First-principles data

HfGeO4 (No. 109)
functional: r2SCAN
remark: doubtful: it includes the strain energy of another functional's geometry
mixing enthalpy with respect to P42/mnm GeO2 and P42/mnm HfO2: 90.50 meV per atom